First-principles data

Task: estimate the r²SCAN result for YCuS2 [Pnma].
Answer: highest mode slope 7.0 cm-1/GPa, highest mode Gruneisen parameter 1.43, least Gruneisen parameter of modes from 50 cm-1 -0.3 and bulk modulus 77 GPa